Simulation summary

- B2CS in I-42d, (110) surface, 8.8 Å film: HSE06 electron affinity χ 3.9 eV
- (010) SrPS4 surface in P-1, #2, 12.7 Å thick film: HSE06 electron affinity χ 3.7 eV
- (001) Sr2TaN3 surface in C2/c, #15, 12.5 Å thick film: GGA-PBEsol electron affinity χ 2.2 eV
- VMoF6 in R-3, (10-10) surface, 7.4 Å film: r²SCAN electron affinity χ 6.3 eV
- (001) strontium molybdate surface in P2_1/c, #14, 10.5 Å thick film: HISS electron affinity χ 2.7 eV
- (100) barium zincate surface in Pnma, #62, 14.9 Å thick film: HSE06 electron affinity χ 1.5 eV
- WMo2S3Te3 in Cm, sheet, 1 layer: LDA (remark: doubtful) electron affinity χ 5.0 eV
- Al2PSb in R3m, (11-20) surface, 6.2 Å film: r²SCAN+D3(BJ)-ATM+SOC electron affinity χ 5.0 eV